Simulation summary

1. Mn6Rh5Pd (Cmmm): r²SCAN theoretical band gap 0.00 eV
2. Lu2Fe2O7 (Fd-3m): r2SCAN+U wavelength (dip in reflectance) 570 nm, reflectance (dip in reflectance) 15 %
3. Li<sub>2</sub>ThS<sub>3</sub> (C2/m): r²SCAN distance to the next valence band 0.03 eV
4. NbNi<sub>12</sub>Sb<sub>3</sub> (P4/mmm): r²SCAN electrons per atom (filled shells, Sb 5p) 3.6, band centre from the Fermi level (filled shells, Sb 5p) -5.42 eV
5. Ti<sub>2</sub>NbNi<sub>2</sub>Zn<sub>2</sub> (R-3m): r²SCAN field gradient Vzz (Ti) 5.09 ×10²¹ V/m², field gradient's asymmetry (Ti) 0.00, quadrupole coupling size (Ti) 30.4 MHz, highest NQR line (Ti) 6.51 MHz, field gradient Vzz (Nb) -6.40 ×10²¹ V/m², field gradient's asymmetry (Nb) 0.00
6. Bi<sub>2</sub>Ga<sub>2</sub>Al<sub>2</sub>O<sub>9</sub> (Pbam): r²SCAN bulk modulus 117 GPa
7. YZnAl (P6<sub>3</sub>/mmc): r²SCAN unscreened plasma energy of free electrons 4.31 eV, least unscreened plasma energy over polarisations 3.67 eV, lowest plasmon 13.64 eV, plasmonic quality −ε1/ε2 at 633 nm 0.31, sunlight absorbed by an opaque piece 45 %, daylight through a 10 nm film 44 %
8. Nd<sub>2</sub>Fe<sub>12</sub>P<sub>7</sub> (P-6): r²SCAN nearest neighbours (Fe–P) 2.19 Å, nearest neighbours (Nd–P) 2.91 Å